Simulation summary

Calculations on vanadium on the Zn site in Cd2ZnSeTe2 (Imm2) (1/5 substitution) with r2SCAN0 yield a calculated gap between filled and empty levels of 2.205 eV, a net spin moment of the cell of 3 μB and a largest spin moment on one atom of 2.623 μB.
Calculations on Te on the As site (site 2 of 7) in In6Ga2PAs7 (Pm) (1/14 substitution) with r2SCAN meta-GGA yield a calculated gap between filled and empty levels of 0.000 eV.
Calculations on N on the O site (site 3 of 5) in In2GeSiO7 (Cm) (1/21 substitution) with HSE06@PBE yield a calculated gap between filled and empty levels of 2.438 eV, a net spin moment of the cell of 1 μB and a largest spin moment on one atom of 0.278 μB.
With DFT-LDA, we obtain for Mo4S4SeTe3 (P3m1) a calculated gap between filled and empty levels of 0.024 eV.
Calculations on wurtzite InAs (P63mc) with DFT (PBEsol) yield a calculated gap between filled and empty levels of 0.000 eV.
Calculations on a neutral interstitial H atom in In4GaP2As3 (Cm) (supercell size: 30 atoms) with DFT (PBE) yield a calculated gap between filled and empty levels of 0.000 eV.
Calculations on a neutral Se-on-Mo antisite defect (site 4 of 4) in Mo4S5Se3 (P3m1) (supercell size: 36 atoms) with PBE+D3(BJ) yield a calculated gap between filled and empty levels of 0.000 eV.
Calculations on Cd substituting for Ga in CuPt-ordered InGaSb2 (R3m) (under -1.5% of biaxial strain in the (0001) plane ({111} on the underlying cubic axes), 1 in 7) with DFT (PBEsol) yield a calculated gap between filled and empty levels of 0.000 eV.